DFT results

Compound & Space group & Case & Functional & Remark & Enthalpy of formation [eV atom⁻¹] \\
\hline
Ru4SiGe & Pmc21 & 1 + 1 superlattice & MS-PBEl & doubtful: it includes the strain energy of another functional's geometry & -0.26 \\
InGaV2O8 & P-1 & 2 + 2 superlattice & HSE06 & - & -2.12 \\
cubic Nb$_3$Zn & Pm$\bar{3}$n & - & r2SCAN & - & -0.02 \\
Sc4Mn2Fe2Si3Ge & Pm & 4 + 4 superlattice & PBEsol & - & -0.66 \\